First-principles data

Compound & Case & Method & Remark & Result \\
\hline
one N2 molecule on free-standing monolayer 1H-MoS2 with a hole of one ring (three Mo and three S columns) & - & RPBE-D3(0) on r2SCAN+rVV10 geometries & r2SCAN+rVV10 missed its lab check on the few such cases measured; the empty sheet may be in a higher spin state; one such state, which may not be the lowest & energy relative to the free gas when chemisorbed -0.62 eV \\
one CO molecule on free-standing monolayer h-BN with a 16-atom hole (four rings, fused as in pyrene) whose 10 rim atoms each carry one H & the relaxed defect's two sides differ, and one is called the upper & HSE06-D3(BJ) on r2SCAN+rVV10 geometries & r2SCAN+rVV10 missed its lab check on the few such cases measured; partly strain, at r2SCAN+rVV10's lattice constant; only a gas that has settled in a well meets a barrier & energy at the translocation transition state relative to the isolated gas species and membrane -0.082 eV \\